| crystal | symmetry | system | method | remark | substitution energy E_sub [eV] |
|---|---|---|---|---|---|
| TiS2 | - | V substituting for Ti in a sheet, 1 in 12 | DFT (PBE) | doubtful | 1.59 |
| Nb1 S4 V1 | No. 187 | titanium-for-vanadium substitution (Ti_V), 1 in every 4 substituted | vdW-DF-C09 | doubtful: it includes the strain energy of another functional's geometry | -0.83 |
| Ga2 In1 O6 Sc1 | No. 146 | aluminum-for-scandium substitution (Al_Sc), 1 in every 4 substituted | r2SCAN meta-GGA | - | 1.69 |
| zinc-blende gallium arsenide | - | selenium-for-arsenic substitution (Se_As), 1 in every 16 substituted | DFT (PBEsol) | doubtful | 0.33 |
| Al2 In1 S6 Sc1 | No. 146 | gallium-for-aluminum substitution (Ga_Al) (site 1 of 2), 1 in every 8 substituted | r2SCAN meta-GGA | - | 1.45 |
| C2 Hf4 N3 Ti1 | No. 8 | zirconium-for-hafnium substitution (Zr_Hf) (site 2 of 4), 1 in every 12 substituted | r2SCAN meta-GGA | - | 0.20 |
| S4 Ta1 W1 | No. 187 | niobium-for-tantalum substitution (Nb_Ta), 1 in every 4 substituted | PET-OMat-S (machine-learned potential) | doubtful: it includes the strain energy of another functional's geometry | 0.12 |
| Al3 Ga2 Sb5 | No. 8 | germanium-for-antimony substitution (Ge_Sb) (site 1 of 5), 1 in every 15 substituted | r2SCAN meta-GGA | doubtful | 0.79 |
| Cu1 O2 Sn1 | No. 99 | aluminum-for-copper substitution (Al_Cu), 1 in every 8 substituted | DFT-LDA | doubtful: it includes the strain energy of another functional's geometry | -4.46 |
| Th2Sn3Bi3 | R-3m | Al substituting for Sn, 1 in 12 | r2SCAN meta-GGA | - | 0.33 |
| C1 Ge3 Si4 | No. 215 | nitrogen-for-germanium substitution (N_Ge), 1 in every 12 substituted | DFT (PBEsol) | - | 0.01 |
| 3C-silicon carbide | No. 216 | aluminum-for-silicon substitution (Al_Si), 1 in every 27 substituted | MACE-MPA-0 (machine-learned potential) | - | 0.54 |
| Pd2 Pt3 | No. 12 | nickel-for-palladium substitution (Ni_Pd), 1 in every 12 substituted | PET-OMat-S (machine-learned potential) | - | -0.01 |
| TaWO4 | Cmmm | N substituting for O (next to 2 Ta and 1 W), 1 in 16 | DFT (PBEsol) | - | 2.46 |
| Cl3 H1 Rb4 | No. 123 | fluorine-for-chlorine substitution (F_Cl) (site 1 of 2), 1 in every 12 substituted | SevenNet-l3i5 (machine-learned potential) | - | -1.20 |
| Mo1 S6 Se2 W3 | No. 6 | bromine-for-sulfur substitution (Br_S) (site 5 of 6), 1 in every 12 substituted | PBE+D3(BJ) | - | 1.63 |
| Zr2InC MAX phase | P63/mmc | N substituting for C, 1 in 8 | DFT (PBE) | doubtful: it includes the strain energy of another functional's geometry | -1.70 |
| C2 Co1 Fe1 O6 | No. 148 | indium-for-cobalt substitution (In_Co), 1 in every 4 substituted | DFT-LDA | - | -1.13 |
| ScAlO3 | R32 | Ga substituting for Al, 1 in 8 | rSCAN | doubtful: it includes the strain energy of another functional's geometry | 3.04 |
| Bi2 Ni1 Pt1 Y2 | No. 160 | gold-for-nickel substitution (Au_Ni), 1 in every 4 substituted | r2SCAN meta-GGA | doubtful: it includes the strain energy of another functional's geometry | 0.09 |
| Ge2 Si3 | No. 12 | bismuth-for-germanium substitution (Bi_Ge) (next to 4 Ge), 1 in every 12 substituted | DFT (PBE) | - | 1.46 |
| Bi2 Br1 O4 Y1 | No. 123 | selenium-for-bromine substitution (Se_Br), 1 in every 4 substituted | MACE-MPA-0 (machine-learned potential) | - | 1.85 |
| Nb1 S2 Se2 W1 | No. 156 | phosphorus-for-sulfur substitution (P_S) (next to 3 W), 1 in every 8 substituted | DFT-LDA | doubtful: it includes the strain energy of another functional's geometry | 1.80 |
| C3 Ta2 Zr1 | No. 164 | scandium-for-zirconium substitution (Sc_Zr), 1 in every 4 substituted | DFT (PBEsol) | - | 0.05 |
| Al5 Ba5 Pb1 | No. 187 | strontium-for-barium substitution (Sr_Ba) (5-fold site), 1 in every 15 substituted | PET-OMat-S (machine-learned potential) | - | -0.05 |
| Al1 Ga1 O6 Y2 | No. 146 | indium-for-yttrium substitution (In_Y) (site 1 of 2), 1 in every 8 substituted | SevenNet-0+D3(BJ) (machine-learned potential) | - | 4.65 |
| As1 In4 P3 | No. 1 | lead-for-indium substitution (Pb_In) (site 1 of 4), 1 in every 16 substituted | r2SCAN+rVV10 | doubtful: it includes the strain energy of another functional's geometry | 1.57 |
| Ge1 O4 Sn1 | No. 113 | tantalum-for-tin substitution (Ta_Sn), 1 in every 4 substituted | SevenNet-0 (machine-learned potential) | - | -3.20 |
| Ge3 Ni1 Pt5 Si1 | No. 38 | tin-for-germanium substitution (Sn_Ge) (7-fold site), 1 in every 9 substituted | PET-MAD-S 1.6 (machine-learned potential) | - | 0.23 |
| platinum diarsenide | No. 205 | iridium-for-platinum substitution (Ir_Pt), 1 in every 8 substituted | DFT (PBE) | - | 0.34 |
| Mo1 Te4 W1 | No. 187 | bismuth-for-tellurium substitution (Bi_Te) (next to 3 W), 1 in every 16 substituted | PET-MAD-S 1.6 (machine-learned potential) | doubtful: it includes the strain energy of another functional's geometry | 1.07 |
| Al2AsP | P-4m2 | Te substituting for P, 1 in 8 | PBE+D3(BJ) | doubtful: it includes the strain energy of another functional's geometry | 1.42 |